Computed values

SiC (F-43m, no. 216), C_i at the 90° Si-core Shockley partial, Burgers vector 1/6⟨112⟩, line along ⟨110⟩, glide plane (111), core structure: glide set, with the double-period reconstruction, one defect per 12.3 Å of line by dielectric-dependent r2SCAN hybrid on r2SCAN geometries (remark: the same calculation in r2SCAN missed its lab check in Si) → binding energy to the dislocation (positive if they attract, charge +1) 3.93 eV